Simulation summary

amorphous In-Zn-O with In:Zn = 2:1, O atom (bonded to 4 In and 1 Zn; 2.26 Å from the defect) at an O vacancy (charge +2; the missing O was bonded to 3 In; nearest metals In at 1.9 Å, In at 2.2 Å, In at 2.5 Å, In at 3.0 Å and In at 3.2 Å) by HSE06 on r2SCAN geometries (remark: such values missed their lab check; a learned potential made the glass) => nuclear quadrupole coupling constant C_Q of ¹⁷O 1.84 MHz
zinc-blende GaP in F-43m, Mg on Ga's site next to Si on Ga's site, charge 0, Cs symmetry, local vibrational mode: the 2nd highest of 4 found about its light atoms by DFT (r2SCAN) => vibrational frequency in the harmonic approximation 458 1/cm, harmonic vibrational frequency (64-site supercell, single k-point) 454 1/cm, ω_harm (defect ²⁸Si → ³⁰Si) 450 1/cm
α-cristobalite SiO2(101) surface with 4.9 single silanol groups per nm², band of the bend of OH bonded to Si (mixed with the Si-O stretch of OH bonded to Si; motion of the slab's own bonds; the higher in wavenumber of 2 such; one mode per cell) at the reacting site before the step O-HfCl3* + Me2NNH2 → O-HfCl2(NHNMe2)* + HCl (earlier: HfCl4 binds at O-H and loses Cl as HCl), 1.6 nm² cell by rev-vdW-DF2 (remark: such values missed their lab check in r2SCAN+rVV10) => vibrational frequency in the harmonic approximation 958 1/cm
surface dissociation step N(CH3)2* + * → CH3NCH2* + H* on Al/Ru-terminated RuAl(110) by optB88-vdW//rev-vdW-DF2 (remark: not checked against measurements) => energy change of the surface reaction, each species adsorbed on its own -0.55 eV
HfZrO4 (hafnium zirconate) in Pc, no. 7, Ga_Hf-W_Hf pair, polar orthorhombic phase, Hf and Zr in alternate (001) planes, charge 0, spin 1/2, about C1 symmetry, nucleus: O with 1 W at 2.04 Å, 2 Zr at 2.15 to 2.33 Å and 1 Hf at 2.31 Å, 2.04 Å from the atom with the most spin by hybrid DFT (HSE06) => isotropic hyperfine interaction with the oxygen-17 nucleus 0.38 MHz, ¹⁷O dipolar hyperfine coupling T (A∥ = a_iso + 2T) -5.11 MHz, ¹⁷O CQ -2.19 MHz, asymmetry parameter of the electric-field-gradient (EFG) tensor 0.63, Voronoi atomic spin population ρ 0.041 electrons, PAW-sphere p spin population of the atom 0.012 electrons
1:1 complex formation in water (MoO(OH)3(H2O) + H3PO4 ⇄ MoO(H2PO4)(OH)2(H2O)2), ligand, in any protonation state: phosphate by r2SCAN-D4/SMD//B3LYP-D4 with 12 explicit outer waters (remark: not checked against measurements, and ωB97M-V/SMD's mean absolute error on binding constants is 2.5 log units) => log_10 K (25 °C) 1.6
(-111) surface of HfF4, reaction Hf* + F* + H2(g) → HfH* + HF(g) at a top Hf atom (originally bonded to 6 F), 1.78 nm² cell by rev-vdW-DF2//r2SCAN+rVV10 (remark: not checked against measurements) => reaction energy of the ligand's uptake 1.94 eV
interstitial O near the interface of amorphous HfO2 on amorphous In2O3, 1.1 Å into the amorphous In2O3 from interface 2, bonded to 2 In + 1 O at charge +2, bonded to 1 Hf + 3 In at charge -2 by HISS (remark: one site in one model; includes a wider rearrangement of the stack; the defect moves or rebonds away from this site; not converged with the cell's size; its depth differs with its charge; the same calculation in HSE06 missed its lab check) => disproportionation energy U_eff for 2 D^q → D^(q+1) + D^(q−1), q = +1 -2.30 eV, disproportionation energy U_eff for 2 D^q → D^(q+1) + D^(q−1), q = 0 2.37 eV
Cd-Te bond breaking by acid hydrolysis (H3O⁺, aqueous) in the Cd(OH)(H2O)2-TeH cluster model of CdTe, 3 further explicit waters, etchant at 1 mol/L, hydrolysis by ωB97M-V/SMD//B3LYP-D4 (remark: this method missed its lab check; the metal has fewer neighbors than in many solids, so may react far more easily than its film; the metal may hold too few waters; ωB97M-V's barriers on metals are below measured ones) => gas-phase ΔEel part of the activation Gibbs energy at 25 °C 131.2 kJ mol⁻¹, continuum solvation contribution to the Gibbs energy of activation at 25 °C -66.7 kJ mol⁻¹, ZPE contribution to ΔG‡ at 25 °C -11.3 kJ mol⁻¹, thermal enthalpy contribution to the Gibbs free energy of activation at 25 °C 5.3 kJ mol⁻¹, entropic component of the activation free energy (−TΔS, 25 °C) -12.0 kJ mol⁻¹
F interstitial at the (112)[1-10] symmetric tilt GB in C11b WSi2, one solute atom per 0.82 nm² by DFT (PBEsol) (remark: not checked against measurements; on the faces it's nearly two separate defects) => Rice-Wang embrittlement energy per solute atom, signed negative for embrittlers and positive for cohesion enhancers, solute at its lowest-energy site on either fracture surface -3.50 eV
the reaction Si2H6* → 2 SiH3* on Si-terminated Mo3Si(110) precovered with 3.0 CO per nm², 1.35 nm² cell by r2SCAN+rVV10//rev-vdW-DF2 (remark: the same calculation in rev-vdW-DF2 missed its lab check on clean surfaces' barriers) => reverse activation barrier from the separately adsorbed products 0.99 eV, ETS relative to the gas-phase reactant -1.72 eV
sinoite (disilicon dinitride oxide), C_N-P_Si pair, charge +1, spin 1/2, about C1 symmetry, nucleus: C with 1 P at 1.73 Å and 2 Si at 1.83 to 1.84 Å, part of the defect and with the most spin by hybrid DFT (HSE06) => principal ¹³C hyperfine coupling constant of smallest magnitude -0.59 MHz, ¹³C hyperfine principal value A2 (intermediate in magnitude) -0.85 MHz, ¹³C hyperfine principal value Azz (largest in magnitude) 204 MHz, core-polarization correction to the ¹³C Fermi-contact hyperfine coupling -77.8 MHz